Simulation summary

According to r2SCAN meta-GGA, TaRh2 (Pnma) has an energy of formation of -0.62 eV per atom. According to r2SCAN+U+rVV10, CrSi4O11 (P2_1) has an energy of formation of -2.63 eV per atom. According to r2SCAN meta-GGA, CaTa2Ni4 (P4/mmm) has an energy of formation of -0.24 eV per atom. According to r2SCAN+rVV10, Mn5CP2 (Pbam) (no spin) has an energy of formation of -0.11 eV per atom. At the r2SCAN meta-GGA level, Hf2Cu7 (C2/m) (non-spin-polarized) shows an energy of formation of -0.17 eV per atom. At the r2SCAN meta-GGA level, Mg2ZrCr (P4/nmm) shows an energy of formation of 0.02 eV per atom. At the r2SCAN meta-GGA level, TiCu3Si3 (P-1) shows an energy of formation of -0.25 eV per atom. At the r2SCAN+U level, Fe2O3 (iron(III) oxide) (C2/m) shows an energy of formation of -1.54 eV per atom. Experiment gives Fe2O3 (R-3c) a formation enthalpy of -824.2 kJ/mol.